With PBE, we obtain for CdZnTe2 in R3m (-2.4% biaxial strain parallel to (0001)) a theoretical band gap of 0.60 eV.